Computed values

- Sr3Mn2O7 in I4/mmm: r²SCAN ρ_calc 5.59 g/cc, energy relative to the most stable decomposition products 13 meV atom⁻¹, cohesive energy 5.35 eV atom⁻¹
- AgIBr4 in C2/c: HSE calculated smallest direct gap 2.90 eV, ρ_calc 3.80 g/cc, energy relative to the most stable decomposition products 10 meV atom⁻¹
- Na8As2Se in C2/m: r2SCAN+rVV10 shear modulus 16 GPa, E 38 GPa
- CuCdGaS3 in I-42d: GLLB-SC calculated GLLB-SC direct–fundamental gap difference 0.00 eV
- V5P2N in Pbam: r²SCAN shear modulus 126 GPa, E 322 GPa
- Ba2MgP2 in Cmc2_1: r2SCAN+rVV10 volume 30.2 Å^3/atom
- MgAl2SiN4 in I-42m: diffusion Monte Carlo on cohesion (with LDA's fixed nodes) DMC cohesive energy 5.55 eV atom⁻¹
- LiSi2P3 in Cc: LAK volume 19.1 Å^3/atom
- MgSb2(PO4)2(OH)2 in P1: diffusion Monte Carlo on cohesion (with LDA's fixed nodes, against r2SCAN) DMC correction to the cohesive energy -0.03 eV atom⁻¹
- Mg2InPN4 in Pmn2_1: HSE calculated smallest direct gap 3.24 eV
- CrO2 in Pnma: HSE ΔHf -1.85 eV atom⁻¹; vs measured: CrO2 (P42/mnm): formation enthalpy -582 kJ/mol, or -2.01 eV/atom (298 K)
- Ba2CoO4 in Pnma: r²SCAN net spin moment 0.00 μB per atom